Computed values

Ga-site Ge (Ge_{Ga}) in Ga₂S₃ in I4₁md (6.25% Ge) was studied in DFT (LDA), where its total spin magnetic moment of the cell equals 0.999 μ_B and its highest spin moment of any atom equals 0.240 μ_B. Within DFT (PBEsol), Zn₅VHf₆(010) in Cmmm (6.9 Å film) is found to have a surface energy per unit area of 1.85 J m-2. Al₄PtCa in Cmcm was studied in DFT (PBEsol), where its compression modulus equals 84 GPa. Within hybrid DFT (HSE06), a neutral Cu monovacancy (V_{Cu}) (site 2 of 4) in Cu₉Pd₂Pt in P4/mmm (48-atom cell, from the pure elements) (remark: doubtful: it includes the strain energy of another functional's geometry) is found to have a defect formation enthalpy ΔHf of 1.20 eV. The (101) surface of Sc3Rh2Pt in P4/mmm (9.1 Å film) was studied in SevenNet-0 (machine-learned potential), where its surface energy per unit area equals 1.65 J m-2. Within r2SCAN+rVV10, Pb substituting for In (site 2 of 7) in In7GaSe6S2 in P3m1 (1 in 21) is found to have a total spin magnetic moment of the cell of 1 μ_B and a highest spin moment of any atom of 0.126 μ_B. Within TASK, Na substituting for Ca in Ca3InO in Pm-3m (16.7% Na) is found to have a DOS near EF (about ±0.4 eV) of 0.418 states/eV per atom. Neutral interstitial N (Nᵢ) in La₃PSe₂ in P3̄m1 (24-atom cell) was studied in DFT (r2SCAN), where its DOS near EF (about ±0.4 eV) equals 0.324 states/eV per atom. NbRbFr₂Te₄ in I4̄2m was studied in BEEF-vdW (remark: doubtful: it includes the strain energy of another functional's geometry), where its formation energy per atom equals -0.81 eV/atom. Neutral antisite In on the Al sublattice (In_{Al}) in AlGaIn₂P₄ in Pc (32-atom cell) was studied in mBEEF, where its calculated largest energy gap near the Fermi level equals 1.689 eV and its calculated electronic gap between occupied and empty levels equals 1.689 eV. Experimentally, undoped Al0.25Ga0.25In0.5P (alloy, F-43m) has a band gap of 2.25 eV (disordered alloy, at direct-indirect crossover composition). Sr3BiS4 in I4/mmm was studied in vdW-DF3-opt1, where its DOS near EF (about ±0.4 eV) equals 0.172 states/eV per atom. Within PET-OMat-S (machine-learned potential), Mn₃Nb₂Ta(110) in P4/mmm (8.6 Å film) is found to have a surface energy per unit area of 2.50 J m-2.